the gas-phase abstraction WF6 + H → WF5 + HF was studied in transition-state theory with Eckart tunneling on ωB97M-V//ωB97X-D3(BJ) (remark: not checked against measurements; strong spin-orbit coupling is left out), where its log₁₀[k_∞(100 °C)/(cm³ molec⁻¹ s⁻¹)] equals -17.7, its log₁₀[k_∞(200 °C)/(cm³ molec⁻¹ s⁻¹)] equals -16.4, its log₁₀[k_∞(300 °C)/(cm³ molec⁻¹ s⁻¹)] equals -15.3 and its log₁₀[k_∞(400 °C)/(cm³ molec⁻¹ s⁻¹)] equals -14.5.

the homogeneous gas reaction in which MoCl4 oxidatively adds NH3 to afford MoH(NH2)Cl4 was studied in transition-state theory with Eckart tunneling on r²SCAN-D4//ωB97X-D3(BJ) (remark: the same calculation in ωB97M-V missed its lab check on rates; needs a change of spin, so may be far slower; may be far slower at low pressure), where its common logarithm of the limiting high-pressure second-order rate constant in cm³/(molecule·s) at 100 °C via the singlet pathway equals -33.7, its common logarithm of the limiting high-pressure second-order rate constant in cm³/(molecule·s) at 200 °C via the singlet pathway equals -29.5, its common logarithm of the limiting high-pressure second-order rate constant in cm³/(molecule·s) at 300 °C via the singlet pathway equals -26.7 and its common logarithm of the limiting high-pressure second-order rate constant in cm³/(molecule·s) at 400 °C via the singlet pathway equals -24.7.